Computed values

- otherwise H-terminated Si(001)-2×1, band of the bend of SiH bonded to Cl and two Si (the higher in wavenumber of 2 such; one mode per cell) at the reacting site before the step Cl* + H* → HCl(g) (with one atom from each of two neighbouring top atoms that aren't dimerised (SiH-Cl and GeH-H); each site atom also has an outer H), 2.4 nm² supercell: PBEsol (remark: not checked against measurements) surface-normal component of the infrared intensity per cell 13 km/mol
- α-cristobalite SiO₂(101) surface with 4.9 single silanol groups per nm², band of the bend of OH bonded to Hf (mixed with the Hf-O stretch of OH bonded to Hf; bend of OH bonded to Hf and Si; one mode per cell) at the reacting site after the step Hf-O-H* + SiCl4 → Hf-O-SiCl3* + HCl (earlier: HfCl4 binds at O-H and loses Cl as HCl, then H2O replaces the grafted group's Cl with OH, releasing HCl (three times)), 1.6 nm² supercell: PBEsol (remark: not checked against measurements; a dipole slope is far from the other methods'; the product may have lower forms; less sure, as it couples to atoms that were held; rough, from few k-points) infrared intensity per cell, sum of the two in-plane polarizations 210 km/mol